DFT results

According to ωB97M-V/SMD//B3LYP-D4 with no outer waters, aqueous-phase [Pt(C2O4)(OH)(H2O)]− (square planar, singlet, ligand bound by 2 carboxyl O; ligand, in any protonation state: oxalate) has a lowest Wiberg bond order from Pt to the ligand's carboxyl O of 0.33, a highest Wiberg bond order from Pt to the ligand's carboxyl O of 0.42, a Wiberg bond order from Pt to hydroxide of 0.50 and a Wiberg bond order from Pt to water of 0.32.

At the ωB97M-V/SMD//B3LYP-D4 level, GeH2(OH)–SiH3 + H3O⁺(aq) (Ge–Si acid hydrolysis, SiGe cluster model) (extra explicit H2O: 3, etchant: 1 mol/L, pathway: direct, no adduct) (remark: this method missed its lab check; the change with temperature is unreliable; probably too high, as the hydronium must stay beside the bond; ωB97M-V's barriers for Ge and SiGe are far above those from measured etch rates) shows a Gibbs energy barrier at 80 °C (largest rise from the reactants or any minimum reached first) of 211.7 kJ/mol, a log10 of the Eyring rate per bond in s⁻¹ (80 °C, 1 mol/L of etchant) of -18.4, a Gibbs energy barrier at 160 °C (largest rise from the reactants or any minimum reached first) of 227.5 kJ/mol and a log10 of the Eyring rate per bond in s⁻¹ (160 °C, 1 mol/L of etchant) of -14.5.

At the HSE06 on r2SCAN geometries level, an O atom (neighbours Ga at 1.83 Å (which has 3 O), In at 2.06 Å (6 O), In at 2.10 Å (5 O); 2.4 Å from the defect) at an O vacancy holding one H (charge -1; as H on metal; the missing O was bonded to 1 In and 3 Ga; nearest metals In at 1.5 Å, Ga at 1.7 Å, Ga at 2.1 Å, Ga at 2.7 Å and Ga at 3.0 Å) in amorphous InGaO_x (In/Ga = 1/1) (remark: such values missed their lab check; a learned potential made the glass; metals trap two of the electrons, and in HSE06 such forms are almost never as stable as charge +1; includes a lasting rearrangement of the glass; the sign means little, as η is near 1) shows a quadrupole coupling C_Q of ¹⁷O of -4.36 MHz and a field-gradient asymmetry η of 0.92.

According to DFT-r2SCAN, nitrogen vacancy near the interface of (0001)-oriented GaN with HfO2 (4.1 Å into the GaN from interface 1, the Ga face, (0001), of GaN against HfO2, total charge +2, reaction: H in the N vacancy → the vacancy + H on a nearby anion) (remark: one path at one site in one model; only H's modes are counted; not checked against measurements) has a zero-point correction to the forward barrier (with hydrogen) of 0.000 eV, a zero-point correction to the forward barrier (with deuterium) of 0.000 eV, a zero-point correction to the reverse barrier (with hydrogen) of -0.160 eV, a zero-point correction to the reverse barrier (with deuterium) of -0.113 eV, a zero-point correction to the reaction energy (with hydrogen) of 0.159 eV and a zero-point correction to the reaction energy (with deuterium) of 0.113 eV.

At the HSE06 on r2SCAN geometries level, an In atom (bonded to 5 O at 2.10 to 2.21 Å) in amorphous InZnO_x (In/Zn = 5/1) (quenched structure 3, no defects) (remark: such values missed their lab check, which had only other elements; a learned potential made the glass) shows a quadrupole coupling C_Q of ¹¹⁵In of 167 MHz.

At the DD-r2SCAN level, Co on Hf's site in HfSiO4 (space group I41/amd) (net spin 6 μB at charge +1 and 5 μB at charge 0) (remark: the same atoms are lower as another defect; the spin is unsure; such values missed their lab check) shows a vertical emission energy if radiative (electron capture at charge +1) of 5.98 eV and a vertical photoionization energy (hole release from charge +1) of 2.61 eV.

At the r2SCAN with half a core hole level, an O atom (neighbours Ga at 1.83 Å (which has 4 O), Ga at 1.90 Å (4 O), In at 2.26 Å (6 O)) in amorphous phase of In-Ga-Zn-O with 1:3:2 cation stoichiometry (quenched, defect-free, sample ID 7, 1 eV broadening applied, energy calibrant: measured ZnO peak) (remark: such values missed their lab check; a learned potential made the glass) shows an onset of the O K-edge absorption (where the cross-section reaches 0.25 Mb) of 532.49 eV, a centroid of the O K-edge absorption (over 528 to 548 eV) of 538.83 eV, a peak energy of the O K-edge absorption (1st of 4 peaks) of 534.6 eV, a peak energy of the O K-edge absorption (2nd of 4 peaks) of 535.8 eV, a peak energy of the O K-edge absorption (3rd of 4 peaks) of 539.0 eV and a peak energy of the O K-edge absorption (4th of 4 peaks) of 546.4 eV.

According to r2SCAN+rVV10, the band of the C-C stretch of CH bonded to two C and Ru (mixed with the bend of CH bonded to two C and Ru; the higher in wavenumber of 2 such; 2 modes per cell) at the reacting site after the step RuCp2 → Ru(C5H5)* + C5H5* on Ir(111), with a quarter layer of O in fcc hollows (2×2) (slab model with a cell area of 1.0 nm²) (remark: such values missed their lab check in r2SCAN+rVV10; the product may have lower forms) has a harmonic wavenumber (intensity-weighted mean) of 1372 cm-1 and a harmonic wavenumber with D in place of H of 1344 cm-1.

According to HSE06 on r2SCAN geometries, an extra Rh atom in amorphous Sc2O3 (mean over cells' lowest sites) (remark: not checked against measurements; a learned potential made the glass) has a transition level above valence band (+3/+2) of 2.16 eV, a transition level above valence band (+2/+1) of 2.68 eV, a transition level above valence band (+1/0) of 3.57 eV and a transition level above valence band (0/-1) of 3.68 eV.

According to r2SCAN molecular dynamics, one impact of a neutral 25 eV Br atom on F- and NH-containing amorphous Si3N4 after atomic rearrangement (normal incidence aimed 1.77 Å from H and 1.30 Å from N, the first 0.7 Å above the top and the second at the top, slab at 0 K, host's highest atom as depth zero with negative values above it) (remark: one trajectory, not a mean; a learned potential made the glass) has a kinetic energy of the slab (at 47.3 fs) of 7.28 eV, a kinetic energy of the slab (at 67.6 fs) of 12.78 eV, a kinetic energy of the slab (at 148 fs) of 8.65 eV, a kinetic energy of the slab (at 269.7 fs) of 7.58 eV, a kinetic energy of the slab (at 390.7 fs) of 5.18 eV and a kinetic energy of the slab (at 470.8 fs) of 5.66 eV.

At the r2SCAN ΔSCF on r2SCAN+rVV10 geometries level, an Al atom (bonded to H and 2 C, and to O of the surface) of intact adsorbed AlHMe2 on trimethylsilylated α-cristobalite SiO2(101) (2.4 OSiMe3/nm², 2.4 OH/nm²) (at a coverage of 0.61/nm²) (remark: not checked against measurements; one of several forms of this termination) shows a core-level Al 2p3/2 binding-energy shift (relative to Al bonded to H and 2 C in gaseous AlHMe2) of -2.27 eV, an initial-state part of the Al 2p3/2 shift (relative to Al bonded to H and 2 C in gaseous AlHMe2) of -1.08 eV and a final-state (screening) part of the Al 2p3/2 shift (relative to Al bonded to H and 2 C in gaseous AlHMe2) of -1.19 eV.

According to LAK on r2SCAN geometries, an In atom (bonded to 6 O; 3.47 Å from the defect) at an O vacancy holding two H (charge +2; as one H on metal and a hydroxyl; the missing O was bonded to 1 In and 2 Ga; nearest metals Ga at 1.8 Å, Ga at 2.0 Å, In at 2.6 Å, In at 3.3 Å and In at 3.3 Å) in amorphous In-Ga oxide (In:Ga = 2:1) (remark: such values missed their lab check, which had only other elements; a learned potential made the glass; includes a lasting rearrangement of the glass) has a quadrupole coupling C_Q of ¹¹⁵In of 265 MHz.

According to LDA on r2SCAN+rVV10 geometries, substitutional Si on the Hf site with a paired O vacancy at the 180° domain boundary on the (100) plane in polar Pca2₁ Hf0.5Zr0.5O2 (cation-ordered with planes alternating along c, tetragonal motif reversed, polar layers in registry, wall area per complex 51 Å², charge state 0, constituents at (0, 0, 0) and (0.25, -0.25, 0.25) in the nonpolar reference structure, 3-fold site on the O sublattice) (remark: not checked against measurements; the defect partly reverses its neighbours; the wall slides freely from some places) has a binding energy to the wall (positive if they attract) of 0.290 eV.

At the RPBE on r2SCAN+rVV10 geometries level, a wurtzite Al0.75Sc0.25N(0001) thin-film capacitor with its top and bottom V(110) electrodes shorted together (film of 8 cation monolayers, minority cations ordered in zigzag chains, bcc V strained in-plane to the film, single-domain) (remark: the same calculation in HSE06 missed its lab check; the electrode is strained by up to 5.3%; an interface reacted) shows an electron barrier (interface that the polarization points away from) of 1.03 eV, an electron barrier (interface that the polarization points toward) of 1.57 eV, a hole barrier (interface that the polarization points away from) of 2.75 eV and a hole barrier (interface that the polarization points toward) of 2.22 eV.

According to LAK ΔSCF on r2SCAN geometries, an O atom (neighbours Ga at 1.93 Å (which has 4 O), In at 2.04 Å (4 O), In at 2.22 Å (5 O), Zn at 2.23 Å (5 O); 2.28 Å from the defect) at an O vacancy holding one H (charge -1; as H on metal; the missing O was bonded to 1 In, 2 Ga and 1 Zn; nearest metals Ga at 1.8 Å, Ga at 2.2 Å, In at 2.5 Å, Ga at 3.0 Å and Zn at 3.2 Å) in amorphous In-Ga-Zn oxide (In:Ga:Zn = 3:2:1) (remark: not checked against measurements; a learned potential made the glass; it may ionize in a larger cell; metals trap two of the electrons, and in HSE06 such forms are almost never as stable as charge +1; includes a lasting rearrangement of the glass; without the cell's charged background, about 0.2 eV higher per unit of positive charge) has a core-level O 1s binding-energy shift (relative to its element's mean in the defect-free film) of -0.55 eV.

At the RPBE on r2SCAN+rVV10 geometries level, a short-circuited TaN(111)/Hf0.5Zr0.5O2(001)/TaN(111) capacitor with a polar Pca2_1 film and Ta-terminated electrodes (8 cation planes thick, ordered alloy, rock-salt TaN strained to fit the film, abrupt single-domain model, polarization counted from cubic fluorite, with 1 O removed for each outermost cation at its top interface, polarized toward the top interface) (remark: not checked against measurements; an electrode reconstructed) shows an out-of-plane electric field in the film (negative if it opposes the polarization) of -2.1 MV/cm.

According to PBEsol on rescaled r2SCAN geometries, an excess chlorine atom in a-Ta4N (in one cell, at the highest saddle of the easiest endless path, with nearby atoms Ta 2.47, Ta 2.47, Ta 2.49, Ta 2.51, Ta 2.62, Ta 2.98 Å away, without zero-point energy) (remark: not checked against measurements; a most stable site has a host atom moved to another place, and a lower one may have been missed; for H in metallic glasses such barriers are mostly above the measured ones; a learned potential made the glass) has an activation energy of diffusion of 2.32 eV.

At the r2SCAN with HSE06 band edges level, the point defect Mo_i in ordered Sc0.125Al0.875N (space group Cm, #8) (ordered alloy, under the most favorable growth conditions for the defect, Δμ_Mo = 0 eV relative to the elemental phase) (remark: a lower state may be missing; not checked against measurements) shows a formation energy with Fermi level at valence band top (charge -1) of 13.66 eV and a formation energy with Fermi level at valence band top (charge -3) of 24.08 eV.

According to DFT-PBEsol, the band of the Hf-F stretch of F bonded to Hf and Mo (mixed with the skeletal bend at Mo bonded to five F and two O; Hf-O stretch of OH bonded to two Hf; the lower in wavenumber of 2 such; one mode per cell) at the reacting site before the step O-MoF5* + H2O → O-MoF4(OH)* + HF (earlier: MoF6 binds at O-H and loses F as HF) on hydroxylated m-HfO2(-111) with 2.3 terminal and 2.3 bridging OH groups per nm² (slab model with a cell area of 1.3 nm²) (remark: not checked against measurements; other bonds also changed, which the equation doesn't show; less sure, as it couples to atoms that were held) has an infrared intensity (per cell, field normal to the surface) of 3.7 km/mol.

At the DFT-PBEsol level, the band of the Si-H stretch of SiH2 bonded to N and O (the lower in wavenumber of 2 such; one mode per cell) at the reacting site before the step O-H* + O-SiH2(NHtBu)* → (O)2SiH2* + tBuNH2 (earlier: SiH2(NHtBu)2 binds at O-H and loses NHtBu as tBuNH2) on amorphous InGaZnO4 surface model (OH coverage = 6.9 nm⁻²) (slab model with a cell area of 1.2 nm²) (remark: one small patch, and a learned potential made the glass) shows a mean length of the stretching bonds of 1.504 Å.

According to r2SCAN ΔSCF, an In atom (neighbours O at 2.09, 2.15, 2.16 and 2.21 Å; H at 1.74 Å; nearest metal Zn at 3.12 Å; 1.74 Å from the defect) at an O vacancy holding one H (charge -1; as H on metal; the missing O was bonded to 4 In; nearest metals In at 2.0 Å, In at 2.0 Å, In at 2.5 Å, In at 2.5 Å and Zn at 3.4 Å) in amorphous phase of In-Ga-Zn-O with 10:1:1 cation stoichiometry (remark: not checked against measurements; a learned potential made the glass; it may ionize in a larger cell; metals trap two of the electrons, and in HSE06 such forms are almost never as stable as charge +1; without the cell's charged background, about 0.2 eV higher per unit of positive charge) has a core-level In 3d binding-energy shift (relative to its element's mean in the defect-free film) of -0.35 eV.

At the HSE06 on r2SCAN geometries level, AlP (F-43m) with S on 6.25% of the P sites (1.5×10²¹ cm⁻³) (periodic array of neutral dopants, at the undoped r2SCAN lattice, no spin-orbit coupling) (remark: this method missed its lab check) shows a calculated change in the band gap (undoped host with as many electrons in jellium) of -0.074 eV, an optical effective mass (undoped host with as many electrons in jellium) of 0.433 m_e and a unscreened plasma energy (undoped host with as many electrons in jellium) of 2.20 eV.

According to ωB97X-D3(BJ), the homogeneous gas-phase addition reaction W((CH3)3CN)2(N(CH3)2)2 + CH3OH → W((CH3)3CNH)((CH3)3CN)(N(CH3)2)2(CH3O) has a Hirshfeld charge on the W in the first reactant of 0.65 e, a H-O distance (reacting bond in the second reactant) of 0.96 Å and a H-O Mayer bond order (reacting bond in the second reactant) of 0.98.

According to HSE06 on r2SCAN+rVV10 geometries, an (010)-oriented 180° domain boundary in polar orthorhombic Hf0.750Ti0.250O2, space group Pca2_1 (opposite tetragonal pattern on the two sides, polar layers in registry, local Pbca structure, one random alloy configuration, 168-site supercell) (remark: not checked against measurements) has a wall energy of 23 mJ/m².

According to DFT-r2SCAN, the point defect Ar_i in CoSi2 (space group Fm-3m, #225) (most stable configuration, Ar on the site of a displaced Co atom, 8 Si and 1 Co neighboring Ar, host Co left off lattice positions) has a vibrational energy ħω of Ar in the fixed host (lowest of three modes) of 23 meV, a vibrational energy ħω of Ar in the fixed host (middle of three modes) of 23 meV and a vibrational energy ħω of Ar in the fixed host (highest of three modes) of 29 meV.

At the ωB97X-D3(BJ) level, the pre-reactive complex for gas-phase ligand exchange between Ti(CH3)Cl3 and SiH3N(CH3)2 to give Ti(N(CH3)2)Cl3 and SiH3CH3 (spin-zero state) shows a Si-C distance (bond that the reaction forms) of 3.55 Å and a Si-C Mayer bond order (bond that the reaction forms) of 0.00.

At the r2SCAN+rVV10 on rev-vdW-DF2 geometries level, an ordered monolayer of the alkyne C8H6 (R-C≡CH → RCC* + ½ H2, R = phenyl) on bare TiN(100) (4.48 molecules per nm², 2 per cell) (remark: this kind of calculation missed its lab check; such changes were mostly too negative) shows a change in work function on coating of 1.05 eV.

At the optB86b-vdW on r2SCAN geometries level, Mg diffusing interstitially in TiSi (space group Pnma, #62) (setting with b shortest and a longest) (remark: not checked against measurements) shows a migration barrier (along [010]) of 1.61 eV, a migration barrier (in all three dimensions) of 1.64 eV, a solution energy at the highest saddle (against bulk Mg) of 7.03 eV, an energy of the true interstitial above the lowest form, where it takes a host atom's site of 0.23 eV and a migration barrier as a true interstitial, never resting on a host atom's site of 1.38 eV.

At the harmonic transition-state theory on optB88-vdW//rev-vdW-DF2 level, the RuH2(PF3)4* → RuH(PF3)4* + H* elementary reaction on Al-terminated RuAl ((100) facet) with an H precoverage of 13.6 per nm² (periodic surface cell of 1.61 square nanometres) (remark: the same calculation in rev-vdW-DF2 missed its lab check on clean surfaces' barriers; any barrier to entering the layer is left out; only an estimate, as no saddle converged; may be too fast, as any rise to the separated fragments isn't counted) shows a log10 of the reaction probability per collision from the gas (300 °C, if the layer doesn't block it) of 0.0.

At the optB88-vdW//rev-vdW-DF2 level, SiHCl3(ads) → SiCl3(ads) + H(ads) on iPr-dad-precovered (0.6 nm⁻²) Co/Si-terminated CoSi(100) (1.56 nm² cell, iPr-dad: 1,4-diisopropyl-1,4-diazabutadiene) (remark: the same calculation in rev-vdW-DF2 missed its lab check on clean surfaces' barriers) shows an activation barrier from the adsorbed reactant of 0.28 eV and an energy of the transition state relative to the gas-phase reactant of -1.54 eV.

According to rev-vdW-DF2//r2SCAN+rVV10, the reaction H2(g) + CH3* → H* + CH4(g) (exchange with a surface group; the molecule's H atom bonds to the surface group's C atom, and the rest of the molecule stays on the surface) at a surface In atom at the trench's edge on otherwise clean InAs(001) with the β2(2×4) reconstruction (H adsorbed on a neighbouring As atom, 2.96 nm² slab cell) (remark: not checked against measurements) has an adsorption energy before reaction (negative if bound) of -0.06 eV, a reaction energy (from the separated reactants to the separated products) of 0.06 eV, a reaction energy (from the separated reactants to the separated products, at the best site found) of -0.33 eV, a reaction energy (from the separated reactants to the adsorbed products, before desorption) of -0.13 eV and a desorption energy of the gaseous product of 0.19 eV.

According to HSE06 on r2SCAN geometries, an O atom (bonded to 4 In; 3.86 Å from the defect) at an O vacancy (charge +2; the missing O was bonded to 4 In; nearest metals In at 2.2 Å, In at 2.6 Å, In at 2.7 Å, In at 2.8 Å and In at 3.6 Å) in In2O3 in the amorphous state (remark: such values missed their lab check; a learned potential made the glass; includes a lasting rearrangement of the glass) has a quadrupole coupling C_Q of ¹⁷O of -2.08 MHz.